Calculated properties

According to MACE-MPA-0 (machine-learned potential), MgCd₂Zn₂O₅ (No. 5) has an atomic volume of 14.0 Å^3/atom.
At the Stillinger-Weber (force field) level, Cd4S3Se (Pmc21) shows an atomic volume of 25.5 Å^3/atom.
According to r²SCAN+rVV10, MgIn₂ (No. 139) has an atomic volume of 23.5 Å^3/atom.
At the GGA-PBEsol level, HfVNi₄Si₄ (No. 65) shows an atomic volume of 12.7 Å^3/atom.
According to r²SCAN, Mn5PdCo6 (Cmmm) has an atomic volume of 12.2 Å^3/atom.
At the SevenNet-0 (machine-learned potential) level, TaNb₃Co₄P₄ (No. 6) (under 3 GPa) shows an atomic volume of 12.7 Å^3/atom.
According to MACE-MPA-0 (machine-learned potential), Pb3Zn2Se2Te3 (Immm) has an atomic volume of 29.0 Å^3/atom.
According to r²SCAN, TiCoSi (No. 62) has an atomic volume of 12.8 Å^3/atom.